{"formula": "CdMg5Te6", "sg": "C2", "xc": "DFT-LDA", "electron effective mass m* [m0]": 0.42}
{"formula": "Ti3Pt2NiGe3", "sg": "I-4m2", "case": "+2.4% biaxial strain in the (001) plane", "xc": "r²SCAN", "a [Å]": 4.216, "lattice constant c [Å]": 17.27, "crystallographic density D_x [g/cm3]": 8.768, "average nearest-neighbor distance ⟨d_NN⟩ [Å]": 2.534, "d_min(Ni–first shell) [Å]": 2.498, "longest Ni bond length in the first coordination shell [Å]": 2.508}